crystal, system, theory, remark, result
"missing In atom near the Al2O3/InP(001) interface, In-terminated on the InP side", "3.5 Å into the InP from interface 1, the upper cation-terminated (001) face of InP against Al2O3, site bonded to 4 P", HSE06, one site in one model, "net spin magnetic moment in charge state -3 0.00 μB; d(P–P), shortest across the vacancy in the -3 charge state 3.70 Å"
amorphous In-Ga-Zn oxide (In:Ga:Zn = 2:3:1), "Ga atom (neighbours O at 1.80, 1.81, 1.82 and 1.91 Å; nearest metal Ga at 2.81 Å; 2.28 Å from the defect) at an O vacancy (charge +2; the missing O was bonded to 1 In and 2 Ga; nearest metals Ga at 2.3 Å, Ga at 2.4 Å, In at 2.6 Å, Zn at 2.8 Å and Ga at 3.1 Å)", LAK ΔSCF on r2SCAN geometries, "not checked against measurements; a learned potential made the glass; includes a lasting rearrangement of the glass; without the cell's charged background, about 0.2 eV higher per unit of positive charge", "E_B(Ga 2p) − ⟨E_B(Ga 2p, defect-free film)⟩ -0.01 eV"
the reaction Hf(NH2)F3* + H* → Hf(NH2)F2* + HF* on Hf/N-terminated HfN(100), -, r2SCAN+rVV10//rev-vdW-DF2, "the same calculation in rev-vdW-DF2 missed its lab check; a lower path, on which other bonds change too, may exist; freeing the products takes more than this barrier; a much lower path may exist; the saddle is mainly another motion than the bond's breaking; a reactant or product has no intact minimum", activation energy E_a (reference: reactants adsorbed separately) 3.41 eV
hydroxylated α-Al2O3(0001) (15.3 bridging OH/nm²), "band of the symmetric Hf-O stretch of OH bonded to Hf (mixed with the bend of OH bonded to Hf; antisymmetric Al-O stretch of OH bonded to two Al; one mode per cell) at the reacting site after the step O-H* + O-Hf(OH)3* → (O)2Hf(OH)2* + H2O (earlier: HfCl4 binds at O-H and loses Cl as HCl, then H2O replaces the grafted group's Cl with OH, releasing HCl (three times)), 1.4 nm² supercell", rev-vdW-DF2, the product may have lower forms, ⟨d⟩ of the stretching bonds 2.009 Å